DFT results

Crystal; Space group; System; Functional; Result
MgIn5Se8; I-4m2, #119; neutral N interstitial, 28-atom cell; HSE12s; density of states within about 0.4 eV of the Fermi level 0.120 states/eV per atom
CaY4Pt5(101); P4/mmm, #123; 13.5 Å film; HSE06; calculated band gap 0.0 eV
KTlCu2Cl4; I222; -; PBEsol; volume 26 Å³/atom
IrSn2; Fm-3m, #225; Pd dopant on a Sn site, 1 in 16; HSE03; density of states within about 0.4 eV of the Fermi level 0.415 states/eV per atom